MgZn2-type YRu2: calculated and measured properties

Band gap. Calculations give 0.00 eV with PBEsol, 0.00 eV with HSE06, 0.00 eV with LAK, 0.00 eV with r²SCAN+SOC, 0.00 eV with PBE, 0.00 eV with AM05, 0.00 eV with MS1, 0.00 eV with r²SCAN+rVV10 and 0.00 eV with r2SCAN. Experiment gives 0 eV (C14, a metal, no gap).

Lattice constant a. Calculations give 5.225 Å with r2SCAN. Experiment gives 5.256 Å (C14) and 5.257 Å (MgZn2 type (C14)).

Lattice constant c. Calculations give 8.942 Å with r2SCAN. In the lab it is 8.792 Å (C14) and 8.853 Å (MgZn2 type (C14)).